First-principles data

formula  space group  functional  result
Ni2Si3P5  Imm2  r2SCAN, quasi-harmonic to first order  direction-averaged linear expansion coefficient αL(300 K) computed with the r2SCAN functional 4.7 ppm/K; average linear thermal expansion coefficient from 300 to 1000 K calculated with r2SCAN 6.4 ppm/K; average Grüneisen parameter at 300 K (r2SCAN) 0.75; r2SCAN thermal pressure coefficient at 300 K 1.52 MPa/K
tetragonal Rb₄Au₂O  I4/mmm, No. 139  r2SCAN, quasi-harmonic to first order  direction-averaged linear expansion coefficient αL(300 K) computed with the r2SCAN functional 32.3 ppm/K; average Grüneisen parameter at 300 K (r2SCAN) 1.22; r2SCAN thermal pressure coefficient at 300 K 1.32 MPa/K
trigonal NdTbO₃  P3m1, No. 156  r2SCAN, quasi-harmonic to first order  direction-averaged linear expansion coefficient αL(300 K) computed with the r2SCAN functional 10.9 ppm/K; average linear thermal expansion coefficient from 300 to 1000 K calculated with r2SCAN 12.0 ppm/K; average Grüneisen parameter at 300 K (r2SCAN) 1.89; r2SCAN thermal pressure coefficient at 300 K 4.42 MPa/K
Mg3Ni2AuH3  Pmmm  r2SCAN, quasi-harmonic to first order  direction-averaged linear expansion coefficient αL(300 K) computed with the r2SCAN functional 19.8 ppm/K; average Grüneisen parameter at 300 K (r2SCAN) 1.88